Calculated properties

With r2SCAN+D3(BJ)-ATM, we obtain for neutral Pt on the Zn site (PtZn) (site 2 of 3) in tetragonal InLa2Pt3Zn4 (space group P-4m2) (simulation box of 30 atoms) a D(E) averaged from about 0.4 eV below to about 0.4 eV above EF of 0.498 states/eV per atom.

With PBEsol, we obtain for a (10-10) slab of rhombohedral MgS2Sc (space group R-3m) (10.4 Å thick film) a surface energy per unit area of 1.14 J/m2.

With LDA, we obtain for a (0 0 1) slab of monoclinic MgZn2 (space group C2/c) (4.8 Å thick film) a work function φ of 4.03 eV.

Calculations on a (1 0 0) slab of orthorhombic Ca2Cl5Rb (space group Immm) (8.4 Å thick film) with HSE12 yield an ionization potential of 7.80 eV.

Calculations on a (1 1 0) slab of cubic CoIrSiTi (space group F-43m) (4.2 Å thick film) with r2SCAN+SOC (remark: not the ground state) yield a net spin moment of 0.12 μB/atom.

With MACE-MPA-0 (machine-learned potential), we obtain for a (1 0 0) slab of orthorhombic Au3Zr (space group Pmmn) (7.2 Å thick film) a surface energy per unit area of 1.13 J/m2.

Calculations on orthorhombic FeGaGeMn5 (space group Amm2) with PBEsol yield a net spin moment of 1.08 μB/atom.

With r2SCAN+rVV10, we obtain for a (10-10) slab of hexagonal As2MnSc6 (space group P-62m) (12.5 Å thick film) a theoretical VBM–CBM gap of 0.00 eV.

Calculations on a (1 1 0) slab of tetragonal FeGa5Ru4 (space group P4/mmm) (4.2 Å thick film) with r²SCAN yield a net spin moment of 0.75 μB/atom.

With HSE06, we obtain for a (1 1 0) slab of tetragonal Fe5PdPt4 (space group P4/mmm) (7.6 Å thick film) (remark: doubtful: the cells may be in different spin or electronic states, so their differences needn't come from the stated change) a D(E) averaged from about 0.2 eV below to about 0.2 eV above EF of 0.298 states/eV per atom, a spin polarization near the Fermi level of -30.36 % and a largest single-site spin moment (m_max) of 3.545 μ_B.

Calculations on tetragonal Bi6CaSr (space group P4/mmm) with r²SCAN (remark: doubtful) yield a D(E) averaged from about 0.4 eV below to about 0.4 eV above EF of 0.528 states/eV per atom.

With r²SCAN, we obtain for the (110) surface of Tl2GeF6 (space group Fm-3m) (9.0 Å film) an ionization potential of 8.10 eV.

Calculations on a (1 1 0) slab of tetragonal AlBiPt2Zr2 (space group I-42d) (8.9 Å thick film) with optB88-vdW (remark: doubtful: it includes the strain energy of another functional's geometry) yield a surface energy per unit area of 1.77 J/m2.

With SOGGA, we obtain for monoclinic BaIS (space group C2/m) a theoretical Eg (direct) of 1.700 eV.

With HSE06, we obtain for KIO3 (space group R3c) a theoretical maximum bandgap in the neighbourhood of the Fermi energy of 4.273 eV and a theoretical HOMO-LUMO gap of 4.273 eV. In experiments on KIO3 (P1), the optical gap is 4.02 eV (single crystal, 298 K, optical absorption edge).

Calculations on a (0 1 0) slab of orthorhombic AsCuTe3 (space group Cmc21) (9.3 Å thick film) with optPBE-vdW yield a theoretical VBM–CBM gap of 0.00 eV.